LDA gives SiSeS [Ima2] (remark: doubtful: it includes the strain energy of another functional's geometry) a mixing enthalpy with respect to C2/c SiSe₂ and C2/c SiS₂ of 4.780 meV atom⁻¹.